First-principles data

[DFT-PBEsol] rhodium metal (Rh) (Fm-3m, no. 225), [1-12] step on the (110) surface, no reconstruction, monolayer-high, from the (11 9 -1) vicinal surface with 10.9 Å wide terraces (remark: the same calculation in r2SCAN+rVV10 missed its lab check): step formation energy per period = 291 meV, step formation energy per length = 63.0 meV/Å